an unsupported 8-cation-layer (011) slab cleaved from ferroelectric o-Hf0.5Zr0.5O2 (Pca21) (polar axis c, Hf and Zr in alternate planes, with 1 × (F⁻ added on the positive face and O replaced by F on the negative face) per 37 Å² cell) was studied in HSE06 on r²SCAN+rVV10 geometries (remark: not checked against measurements), where its surface energy γ (mean of both faces, relative to the crystal and free HF and H2O at 0 K) equals 0.9 J/m2, its E_rel w.r.t. bulk monoclinic P21/c, HF(g) and H2O(g) at 0 K equals 316.2 meV per cation, its relative energy of the parent bulk polymorph, referenced to bulk monoclinic P21/c equals 66.5 meV per cation and its electron potential energy in vacuum outside the positive polar surface minus that outside the negative one equals 2.20 eV.
Within LDA on r²SCAN+rVV10 geometries, a free-standing (110) film of 5 cation layers cut from polar orthorhombic (Pca21) HfO2 (polar axis c, bare) (remark: not checked against measurements) is found to have a surface energy γ (mean of both faces) of 2.0 J/m2, an energy with respect to the bulk monoclinic (P21/c) phase of 970.4 meV per cation, a relative energy of the parent bulk polymorph, referenced to bulk monoclinic P21/c of 48.6 meV per cation and a magnitude of the vacuum potential step across the slab of 0.10 eV.
Within LDA on r²SCAN+rVV10 geometries, a free-standing (011) film of 16 cation layers cut from monoclinic (P21/c) ZrO2 (bare) (remark: not checked against measurements) is found to have a surface energy γ (mean of both faces) of 1.7 J/m2, an energy with respect to the bulk monoclinic (P21/c) phase of 250.1 meV per cation and a magnitude of the vacuum potential step across the slab of 0.00 eV.
Within LDA on r²SCAN+rVV10 geometries, a freestanding (100)-oriented brookite (Pbca) TiO2 film 6 cation layers thick (indexed on a 9.2 × 5.4 × 5.1 Å cell, at +2% biaxial strain, bare) (remark: not checked against measurements) is found to have a surface energy γ (mean of both faces, relative to the equally strained crystal) of 1.0 J/m2 and a magnitude of the vacuum potential step across the slab of 0.00 eV.